First-principles data

With vdW-DF2, we obtain for orthorhombic Ag2 Al1 Zn5 (space group Pbam) (+2% biaxial strain in the (010) plane) an electronic density of states near the Fermi level (within about 0.4 eV) of 0.288 states/eV per atom. Calculations on orthorhombic Bi1 Cu6 Sb1 Se8 (space group Amm2) (+2.4% biaxial strain in the (001) plane) with DFT (PBEsol) (remark: doubtful: the average over energy may be far from the value at the Fermi level itself, and can even change the other way) yield an electronic density of states near the Fermi level (within about 0.4 eV) of 0.553 states/eV per atom. Calculations on hexagonal Nb1 Ni2 (space group P6_3/mmc) (-1% biaxial strain in the (0001) plane) with DFT (PBEsol) yield an electronic density of states near the Fermi level (within about 0.4 eV) of 1.319 states/eV per atom, a total energy per atom referenced to zero strain of 3.727 meV atom⁻¹ and a mean in-plane normal stress in the tension-positive convention of -4.539 GPa. With optB88-vdW, we obtain for trigonal As1 B2 N1 (space group P3m1) (on the lattice of B2NP) an electronic density of states near the Fermi level (within about 0.4 eV) of 0.297 states/eV per atom.